First-principles data

r2SCAN gives Rb2Ni3S4 (space group Fmmm) an enthalpy of formation of -0.90 eV atom⁻¹.